| crystal | symmetry | method | optical absorption per unit volume of a small spherical particle in water between 400 and 700 nm [μm²/μm³] | optical absorption per unit volume of a small spherical particle in water between 700 and 1350 nm [μm²/μm³] |
|---|---|---|---|---|
| CaNiCuZn | R3m, rhombohedral | r²SCAN | 23 | 6.3 |
| ScMgIrPt | F$\bar{4}$3m, cubic | r²SCAN | 28 | 3.3 |
| BaSr$_{2}$As$_{6}$ | Cmmm, orthorhombic | r2SCAN+rVV10 | 14 | 11 |
| Y$_{4}$ZrP$_{5}$ | I4/mmm, tetragonal | r²SCAN | 13 | 6.1 |
| Hf5Ru4Ir | P4/mmm | r²SCAN | 12 | 5.8 |
| Hf2ZrPdCu2Al3 | Amm2 | r²SCAN | 14 | 5.2 |
| PdCuZn | I4mm, tetragonal | r²SCAN | 27 | 3.4 |
| Ca$_{4}$C$_{3}$S | P1, triclinic | r²SCAN | 12 | 5.7 |
| Ni$_{2}$As | P4/nmm, tetragonal | r²SCAN | 19 | 6.2 |
| Y3Mg3CuSn2 | P-62m | r²SCAN | 17 | 4.7 |
| VNi$_{2}$Ir$_{2}$ | C2/m, monoclinic | r²SCAN | 7.0 | 2.9 |
| LaIrP | I41md | r²SCAN | 15 | 5.8 |
| RhZnAl$_{4}$ | I4$_{1}$/amd, tetragonal | r²SCAN | 22 | 2.4 |
| HfCoRuIn | F$\bar{4}$3m, cubic | r²SCAN | 12 | 4.5 |
| La$_{3}$Cu$_{4}$Ge$_{2}$ | C2/m, monoclinic | r²SCAN | 19 | 5.4 |
| BaNi$_{2}$In$_{2}$ | P4/nmm, tetragonal | r²SCAN | 26 | 5.6 |